Simulation summary

Formula; Space group; Case; Functional; Lattice thermal conductivity in its best direction at 300 K by the Boltzmann equation in r2SCAN [W/(m K)]; Mean lattice thermal conductivity with one isotope of each element at 300 K by the Boltzmann equation in r2SCAN [W/(m K)]; Share of the heat-carrying phonons' scattering that is by four-phonon collisions at 300 K by the Boltzmann equation in r2SCAN [%]; Free path beyond which half of the heat is carried at 300 K by the Boltzmann equation in r2SCAN [nm]; Lattice thermal conductivity along a at 300 K by the Boltzmann equation in r2SCAN [W/(m K)]; Lattice thermal conductivity along b at 300 K by the Boltzmann equation in r2SCAN [W/(m K)]
monoclinic SbTeI; #12; temperature: 300; r²SCAN+rVV10; 2.17; 1.15; 13.7; 11.0; 0.47; 2.17